Computed values

At the PBEsol level, a (010)-oriented ZrTiSi2 surface in Pmc21 (film thickness 10.3 Å) shows a mean distance to the nearest neighbour of 2.508 Å, a distance between the film's outermost nuclei of 9.259 Å and a shortest distance between two atoms of 2.375 Å. According to PBEsol+D3, Al3GaPBi2Sb in Cm (remark: doubtful: it includes the strain energy of another functional's geometry) has an energy of formation of -0.1 eV/atom. According to PBE, a (010)-oriented PtAuSn8 surface in C222 (film thickness 5.9 Å) has a surface energy of 0.3 J/m2. At the TPSS level, AlB2-type TiB2 in P6/mmm shows a density of states within about 0.4 eV of the Fermi level of 0.127 states/eV per atom.